{"formula": "Al3Sc", "sg": "Pm-3m", "case": "Y migration by the vacancy mechanism, starting from Y on Al's site and a vacancy of Al, whose lowest pair has Y moved to Sc's site", "xc": "PBEsol on r2SCAN geometries", "remark": "the same calculation in r2SCAN missed its lab check", "activation energy of diffusion at a fixed vacancy concentration [eV]": 0.87}
{"formula": "indium gallium oxide (amorphous, 1 In per 2 Ga)", "case": "O atom (bonded to 3 In and 1 Ga; to 2 In and 1 Ga without the defect; 3.14 Å from the defect) at interstitial H (charge -1; as a hydroxyl; nearest metals Ga at 2.5 Å, Ga at 2.5 Å, Ga at 2.5 Å, Ga at 2.6 Å and In at 2.8 Å)", "xc": "r2SCAN", "remark": "not checked against measurements; a learned potential made the glass; metals trap two of the electrons, and in HSE06 such forms are almost never as stable as charge +1; includes a lasting rearrangement of the glass; without the cell's charged background, about 0.2 eV higher per unit of positive charge; with the core hole its sign may differ", "initial-state O 1s core-level binding energy shift relative to the O average in the defect-free film [eV]": -0.28, "initial-state contribution to the O 1s binding energy shift, referenced to the same atom with no defect present [eV]": -0.23}
{"formula": "RuAl", "sg": "Pm-3m", "case": "V migration by the vacancy mechanism, on Al's site, paired with a vacancy of Al", "xc": "r2SCAN", "Bader atomic charge of vanadium in the transition-state configuration [e]": 1.12, "magnetic moment of V at the transition state [μ_B]": 0, "V_rel (saddle point) [Å3]": 0.3, "minimum V-Ru distance at the transition state [Å]": 2.27}
{"formula": "bare CoSi2(111), ending in a Si-Co-Si trilayer", "case": "surface Co atom (bonded to 7 Si, and to Cl of the adsorbate; 0.5 Å below the adsorbate-free surface's top heavy atom) beside reacted GaCl3 (split into Cl2Ga (on Co and Si) and Cl (on Co and Si)), coverage 0.91 per nm²", "xc": "r2SCAN on r2SCAN+rVV10 geometries", "remark": "other products may be lower", "ground-state Bader charge of Co [e]": -0.78, "Bader charge on Co in the core-hole state, including the charge of the hole [e]": -0.55}
{"formula": "unsupported 6-cation-layer slab model of the rutile (P42/mnm) TiO₂ (110) surface", "case": "2×1, bare, 1 Al for Ti and 1 interstitial H per cell (38 Å²), dopants in the topmost cation layer", "xc": "r2SCAN+rVV10", "remark": "this method missed its lab check", "segregation energy E_seg relative to the slab centre (negative = favourable) [eV per Al]": -0.207}
{"formula": "N₂H₄* → 2 NH₂* on CH₃-precovered Ru(0001) (5.9 CH₃/nm²)", "case": "lateral cell area: 1.02 nm²", "xc": "optB88-vdW//rev-vdW-DF2", "remark": "the same calculation in rev-vdW-DF2 missed its lab check on clean surfaces' barriers; any barrier to entering the layer is left out", "apparent activation energy relative to the gas-phase reactant [eV]": -1.11}
{"formula": "a-InGaZnO (In:Ga:Zn = 4:1:1)", "case": "Zn atom (neighbours O at 1.83, 1.96 and 2.04 Å; nearest metal Ga at 2.67 Å; 1.85 Å from the defect) at an O vacancy (charge +1; the missing O was bonded to 2 In, 1 Ga and 1 Zn; nearest metals Zn at 1.9 Å, Ga at 2.0 Å, In at 2.5 Å, In at 2.7 Å and Ga at 3.2 Å)", "xc": "r2SCAN", "remark": "not checked against measurements; a learned potential made the glass; the structure isn't a minimum in HSE06; the isotropic part lacks core polarization; this form is never the stable one in HSE06", "isotropic part of the ⁶⁷Zn hyperfine interaction [MHz]": 100, "principal ⁶⁷Zn HFCC (smallest in magnitude) [MHz]": 86.0, "principal value of A(⁶⁷Zn) with the second-largest magnitude [MHz]": 94.0, "principal ⁶⁷Zn hyperfine coupling constant of largest magnitude [MHz]": 119}
{"formula": "Si adatom on freestanding monolayer 1T-SnS₂", "xc": "r2SCAN+rVV10 with spin–orbit coupling", "remark": "the adatom has sunk in, nearly as a split interstitial; the same atoms are lower as another defect; such values missed their lab check", "trap level E_t − E_v (-/2-) [eV]": 2.62, "trap depth E_c − E_t (-/2-) [eV]": -0.67, "(-1/-2) charge transition level relative to the vacuum level [eV]": -4.49}
{"formula": "H₂PO₄⁻-mediated Si–N bond breaking in the Si(NH₂)₂(OH)-N(SiH₃)₂ cluster model of silicon nitride in water", "case": "3 extra explicit H2O, [etchant] = 1 M, associative pathway", "xc": "PBE0-D3(BJ)/SMD//B3LYP-D4", "remark": "this method missed its lab check", "ΔG(separated reactants → adduct IM3) at 25 °C [kJ mol⁻¹]": 8.2, "TS4 Gibbs energy ΔG referenced to the separate reactants at 25 °C (Si–N bond rupture) [kJ mol⁻¹]": 11.4, "ΔG(separated reactants → product complex) at 25 °C [kJ mol⁻¹]": -22.4}
{"formula": "tantalum nitride (TaN)", "sg": "P-62m, no. 189", "case": "P bound to the N vacancy, P with 5 Ta and 2 N neighbors, incl. vacancy formation, μ_P from PH₃ with H₂ released, μ_N from pure N", "xc": "r2SCAN", "remark": "not checked against measurements", "solution energy without ZPE correction [eV]": 4.38, "ZPE-corrected solution energy [eV]": 4.24}
{"formula": "ordered In₀.₅Al₀.₅P", "sg": "P-4m2, no. 115", "case": "La_In", "xc": "DD-RSH-CAM", "shortest La–P bond length, q = 0 [Å]": 2.77, "Δr(La) from the lattice site, q = 0 [Å]": 0.06}
{"formula": "indium zinc oxide (amorphous, 1 In per 5 Zn)", "case": "O atom (bonded to 4 Zn; 2.92 Å from the defect) at an O vacancy holding one H (charge -1; as H on metal; the missing O was bonded to 4 Zn; nearest metals Zn at 1.7 Å, Zn at 1.8 Å, Zn at 1.9 Å, Zn at 2.1 Å and Zn at 3.2 Å)", "xc": "LAK on r2SCAN geometries", "remark": "such values missed their lab check; a learned potential made the glass; it may ionize in a larger cell; metals trap two of the electrons, and in HSE06 such forms are almost never as stable as charge +1", "C_Q(¹⁷O) [MHz]": -1.35}
{"formula": "interstitial O near the interface of amorphous Al2O3 on amorphous InGaZnO4", "case": "5.0 Å into the amorphous Al2O3 from interface 2, bonded to 1 O at charge +2, bonded to 3 Al at charge -2, Fermi level at the VBM of amorphous InGaZnO4, against O2 molecules", "xc": "r2SCAN", "remark": "one site in one model; its depth differs with its charge; not checked against measurements", "formation energy (q = +1) [eV]": 0.65, "formation energy (q = -2) [eV]": 3.05}
{"formula": "Ge(100)-(2×1)-H phase with all dimers doubly occupied as H–Ge–Ge–H", "case": "band of the C-H stretch of CH3 bonded to N (the lower in wavenumber of 2 such; one mode per cell) at the reacting site after the step Ge-H* + Hf(NEtMe)4 → Ge-NEtMe* + HfH(NEtMe)3, A_cell = 1.3 nm²", "xc": "PBEsol", "remark": "not checked against measurements; the product may have lower forms; rough, from few k-points", "integrated IR absorption intensity per cell, summed over both in-plane polarisations [km/mol]": 87}
{"formula": "transfer of one hydrogen atom from CH₃OH* to the surface, leaving CH₂OH*, on Ir(211) initially covered with 1.6 Cp rings/nm²", "case": "lateral cell area: 1.82 nm²", "xc": "optB88-vdW//rev-vdW-DF2", "remark": "the same calculation in rev-vdW-DF2 missed its lab check on clean surfaces' barriers; the clean surface's cell may differ in width", "TS energy shift, covered minus clean surface, gas-referenced [eV]": 0.11}
{"formula": "a-InGaZnO (In:Ga:Zn = 2:3:1)", "case": "O atom (bonded to 2 In and 2 Ga; to 1 In and 2 Ga without the defect; 3.79 Å from the defect) at an O vacancy holding one H (charge -1; as H on metal; the missing O was bonded to 1 In and 2 Ga; nearest metals Ga at 1.7 Å, In at 1.8 Å, Ga at 2.1 Å, Ga at 3.0 Å and Ga at 3.5 Å)", "xc": "r2SCAN", "remark": "not checked against measurements; a learned potential made the glass; the structure isn't a minimum in HSE06; metals trap two of the electrons, and in HSE06 such forms are almost never as stable as charge +1; includes a lasting rearrangement of the glass; without the cell's charged background, about 0.2 eV higher per unit of positive charge; with the core hole its sign may differ", "initial-state O 1s core-level binding energy shift relative to the O average in the defect-free film [eV]": 0.25, "initial-state contribution to the O 1s binding energy shift, referenced to the same atom with no defect present [eV]": 0.39}
{"formula": "tantalum hemicarbide (Ta₂C)", "sg": "P-3m1, no. 164", "case": "oxygen diffusing interstitially", "xc": "PBEsol on rescaled r2SCAN geometries", "remark": "not checked against measurements", "diffusion barrier in the (001) plane without zero-point correction [eV]": 1.74, "energy barrier to diffusion parallel to the (001) plane with zero-point vibrational energy from r2SCAN [eV]": 1.74}
{"formula": "amorphous Ga2O3", "case": "O atom (bonded to 3 Ga; 3.18 Å from the defect) at an O vacancy (charge +2; the missing O was bonded to 3 Ga; nearest metals Ga at 1.6 Å, Ga at 2.1 Å, Ga at 2.2 Å, Ga at 3.1 Å and Ga at 3.3 Å)", "xc": "r2SCAN", "remark": "not checked against measurements; a learned potential made the glass; includes a lasting rearrangement of the glass; without the cell's charged background, about 0.2 eV higher per unit of positive charge; with the core hole its sign may differ", "initial-state O 1s core-level binding energy shift relative to the O average in the defect-free film [eV]": -0.65, "initial-state contribution to the O 1s binding energy shift, referenced to the same atom with no defect present [eV]": 0.32}
{"formula": "gas-phase reaction BBr₂F + HF → BBrF₂ + HBr", "xc": "PBE0-D3(BJ)//ωB97X-D3(BJ)", "remark": "the same calculation in ωB97M-V missed its lab check on activation energies", "enthalpy barrier at 298 K with respect to the free reactants on the singlet potential energy surface [kJ mol⁻¹]": 37.0}
{"formula": "indium zinc oxide (amorphous, 1 In per 2 Zn)", "case": "O atom (of those within 4 Å) whose 1s level changes most at an O vacancy (charge 0)", "xc": "r2SCAN with half a core hole", "remark": "such values missed their lab check; a learned potential made the glass; some sites may ionize in a larger cell; some sites aren't minima in HSE06; some sites include a lasting rearrangement of the glass", "O K-edge onset shift relative to the same atom without the defect, averaged over the 8 sites bonded to 2 In and 2 Zn [eV]": -0.40, "O K-edge onset shift relative to the same atom without the defect, averaged over the 3 sites bonded to 1 In and 2 Zn [eV]": -0.18, "O K-edge onset shift relative to the same atom without the defect, averaged over the 9 sites bonded to 1 In and 3 Zn [eV]": -0.38, "first-moment (centroid) shift ΔE of the O K-edge absorption versus the same atom in the defect-free host, mean for 26 sites [eV]": -0.07, "O K-edge absorption centroid shift relative to the same atom without the defect, minimum over 26 sites [eV]": -0.35, "shift in the centre of gravity of the O K-edge absorption with respect to the same atom in the absence of the defect, maximum across 26 sites [eV]": 0.33}
{"formula": "M-phase (P21/c) ZrO₂ (001) film with 6 layers of metal ions and vacuum on both sides", "case": "p(2×1), clean surfaces, 2 Al on Zr sites plus 1 O vacancy per 54 Å², dopants one cation layer below the surface", "xc": "LDA on r2SCAN+rVV10 geometries", "remark": "the same calculation in r2SCAN+rVV10 missed its lab check; the doped film is only metastable with the dopants in the middle", "segregation energy E_seg relative to the slab centre (negative = favourable) [eV per Al]": -0.399}
{"formula": "W/o-Hf₀.₅Zr₀.₅O₂/W stack in short circuit ((001)-oriented Pca2_1 film, (110)-oriented metal)", "case": "8 cation planes thick, ordered alloy, bcc W strained to fit the film, abrupt single-domain model, polarization counted from cubic fluorite, with 1/2 O removed and 1/2 N added for each outermost cation at its top interface", "xc": "TASK on r2SCAN+rVV10 geometries", "remark": "not checked against measurements; such voltages were far off in lab checks, mostly with the wrong sign", "V_bi at D = 0 (top electron barrier minus bottom) [V]": -0.35}
{"formula": "reaction SiH₄* + Br* → SiH₃* + HBr* on Si-terminated NbSi₂(10-12) precovered with 6.5 Br per nm²", "case": "lateral cell area: 1.53 nm²", "xc": "r2SCAN+rVV10//rev-vdW-DF2", "remark": "not checked against measurements; the surface itself rearranges", "reaction energy relative to isolated adsorbed species, without coadsorbate interactions [eV]": 0.47}
{"formula": "polar orthorhombic (Pca21) Hf₀.₅Zr₀.₅O₂ with Lu on 6.25% of the cation sites and compensating vacancies on 1.56% of the O sites", "case": "(001) epitaxial film, -2% biaxial strain, alloy modeled by one Hf₁₅Zr₁₅Lu₂O₆₃ SQS, polarization reversal of 32 formula units along the lowest path found without constraints", "xc": "r2SCAN+rVV10", "remark": "not checked against measurements; the path passes a structure below both polar states", "polarization reversal barrier [meV per formula unit]": 29.2}